Calculated properties

Within harmonic transition-state theory on r2SCAN+rVV10//rev-vdW-DF2, (CH3)3CNH2* dissociation to CH3C(CH2)(CH3)NH2* and H* on Ir(111) with 1.9 preadsorbed methylcyclopentadienyl groups per nm² (1.61 nm² of surface per periodic cell) (remark: the same calculation in rev-vdW-DF2 missed its lab check on clean surfaces' barriers; may be too fast, as any rise to the separated fragments isn't counted) is found to have a 200 °C forward rate constant, log10(k/s⁻¹) of 4.9, a 300 °C forward rate constant, log10(k/s⁻¹) of 6.2 and a 400 °C forward rate constant, log10(k/s⁻¹) of 7.1.

Within r2SCAN-D4/SMD//B3LYP-D4 with no outer waters and a literature proton hydration energy, the formation of [MoOF(OH)4]²⁻(aq) and H⁺(aq) from [MoOF(OH)3(H2O)]⁻(aq) (remark: the same calculation in ωB97M-V/SMD missed its lab check; the method's mean absolute error on like measurements is 4.0 log units) is found to have a pKa value at 25 °C of 16.2.

The band of the umbrella of CH3 bonded to Si (2 modes per cell) at the reacting site after the step O-H* + O-SiMe2(NMe2)* → (O)2SiMe2* + HNMe2 (earlier: SiMe2(NMe2)2 binds at O-H and loses NMe2 as HNMe2) on amorphous InGaZnO4 with 6.9 OH per nm² (1.2 nm² cell) was studied in r2SCAN+rVV10 (remark: such values missed their lab check in r2SCAN+rVV10; one small patch, and a learned potential made the glass; the product may have lower forms), where its mean harmonic wavenumber weighted by IR intensity equals 1248 cm^-1 and its vibrational wavenumber in the harmonic approximation with hydrogen exchanged for deuterium equals 993 cm^-1.

The S–vacancy complex in Al (aluminium) (Fm-3m, no. 225) (S adjacent to 9 Al, relative to the vacancy-free host and S2 gas) was studied in DFT-r2SCAN (remark: not checked against measurements), where its solution energy without ZPE correction equals 0.20 eV and its dissolution energy including zero-point vibrational energy equals 0.21 eV.

Ni/Pt(111) (single adatom) (unreacted with the surface) was studied in r2SCAN+rVV10 (remark: this method missed its lab check; the program warned about an electronic state), where its adatom binding energy Eb, free-atom reference (positive = bound) equals 4.18 eV.

gaseous AlF2I (name: difluoroiodoaluminium) was studied in binary-encounter-Bethe (BEB) theory on G0W0 levels//ωB97X-D3(BJ) (remark: not checked against measurements), where its total electron-impact ionization cross section at 12 eV equals 0.370 Å², its total electron-impact ionization cross section at 15 eV equals 1.51 Å², its total electron-impact ionization cross section at 20 eV equals 3.62 Å², its total electron-impact ionization cross section at 30 eV equals 6.60 Å², its total electron-impact ionization cross section at 50 eV equals 8.88 Å² and its total electron-impact ionization cross section at 70 eV equals 9.35 Å².

the reaction Ru(CH3)Cp(CO)2* → Ru(CH3)(CO)2* + (Cp)* on Ru(0001) precovered with 1.9 (Cp) per nm² (1.59 nm² cell) was studied in rev-vdW-DF2 (remark: this method missed its lab check on clean surfaces' barriers; only an estimate, as no saddle converged; the clean surface's value is doubtful; it binds differently on the clean surface), where its change in transition-state energy from the clean surface, with both energies relative to the gas equals -0.19 eV.

Within DFT-r2SCAN, interstitial O near the interface of Al2O3 on Si(001) (0.7 Å into the Si from interface 2, the lower (001) face of Si against Al2O3, bonded to 2 Si at charge 0, Fermi level at the VBM of Si, against O2 molecules) (remark: one site in one model; not checked against measurements) is found to have an E_form(q = 0) of -4.00 eV.

Within DFT-r2SCAN, antipolar orthorhombic (Pbca) HfO2 with La on 3.12% of the cation sites and V on 3.12% of the cation sites (stress-free, one quasi-random Hf30LaVO64 cell) (remark: not checked against measurements) is found to have a short lattice constant of the pseudocubic cell of 5.018 Å, a second-longest pseudocubic lattice parameter of 5.077 Å and a longest edge of the pseudocubic cell of 5.236 Å.

An O atom (bonded to 1 In, 1 Ga and 2 Zn; 2.74 Å from the defect) at an O vacancy (charge 0; the missing O was bonded to 2 In, 1 Ga and 1 Zn; nearest metals Zn at 1.5 Å, Ga at 1.6 Å, In at 2.7 Å, In at 2.7 Å and Zn at 3.2 Å) in amorphous In-Ga-Zn oxide (In:Ga:Zn = 2:1:2) was studied in DFT-r2SCAN (remark: not checked against measurements; a learned potential made the glass; with the core hole its sign may differ), where its O 1s XPS binding energy shift (initial-state approximation) referenced to the mean of all O sites in the defect-free film equals -0.11 eV and its O 1s binding energy shift in the initial-state approximation, relative to the same atom without the defect equals -0.18 eV.

The recoil ejection of SiH from the surface of Si0.5Ge0.5(100)-(2×1) with one H on each dimer atom, then O added at 1.6 per nm² (centre-of-mass kick of 11.69 eV on SiH along the outward normal, anchored by 2 Si-Ge and 1 Si-O bonds, Si lying 1.36 Å under the highest atom, 1.22 nm² cell, 0 K, one trajectory) was studied in r2SCAN molecular dynamics, where its magnetic moment summed over the atomic spheres of the SiH at 6.11 fs equals 0.00 μB, its magnetic moment summed over the atomic spheres of the SiH at 12.92 fs equals 0.00 μB, its magnetic moment summed over the atomic spheres of the SiH at 19.96 fs equals 0.18 μB, its magnetic moment summed over the atomic spheres of the SiH at 30.08 fs equals 0.08 μB, its magnetic moment summed over the atomic spheres of the SiH at 42.14 fs equals 0.11 μB and its magnetic moment summed over the atomic spheres of the SiH at 56.86 fs equals 0.18 μB.

Within r2SCAN+rVV10//rev-vdW-DF2, the reaction HCN* → CH* + N* on Al/Ru-terminated RuAl(110) (remark: not checked against measurements; the slab's lower magnetic state isn't used) is found to have a reaction energy with each species adsorbed separately of -0.48 eV.

HBr adsorbed on GaN(0001), with three F for every four top Ga atoms (coverage 0.95 per nm², reacted: split into Br (on Ga) and H (on F), 1 Br-H bond opened) was studied in ωB97M-V//r2SCAN+rVV10 (remark: not checked against measurements; the slab has an unscreened polarization field), where its ΔE_ads, reactive, from the gas phase (exothermic < 0) equals -1.77 eV.

A nitrogen vacancy defect complexed with a boron-on-nitrogen antisite (VN–BN) in hexagonal boron nitride (at the measured lattice, charge +1, atom: N with 3 B at 1.37 to 1.49 Å, 2.5 Å from the defect) was studied in r2SCAN ΔSCF (remark: such values missed their lab check), where its N 1s core-level shift (CLS) referenced to the ideal bulk crystal equals 1.66 eV, its N 1s BE shift due to initial-state effects, relative to the perfect lattice equals 1.77 eV and its ΔEB(N 1s) due to final-state effects (vs. the pristine host) equals -0.11 eV.

Within r2SCAN with semicore states, an O atom (bonded to 2 In and 1 Ga at 1.87 to 2.10 Å) in a-InGaZnO (In:Ga:Zn = 1:2:1) (undefected host, quenched structure no. 5) (remark: such values missed their lab check; a learned potential made the glass) is found to have a ¹⁷O quadrupole coupling constant (C_Q) of 5.60 MHz.

an N vacancy with added H near the interface of Si3N4 on the polar faces of Al0.25Ga0.75N (1.2 Å into the amorphous Si3N4 from interface 1, the metal face, (0001), of Al0.25Ga0.75N against Si3N4) was studied in HISS (remark: one site in one model; the passivant doesn't stay bonded at the defect; its depth differs with its charge; not checked against measurements), where its ΔE(passivation) with H2 molecules as the source or sink of atoms, for εF at midgap in Al0.25Ga0.75N (negative values exothermic) equals -0.43 eV.